With HISS, we obtain for Hg6ZnTe7 (R3m, #160) an electron effective mass of 0.03 mₑ.
Calculations on NiCoIr2 (I-4m2, #119) with PBEsol yield a K0 of 327 GPa.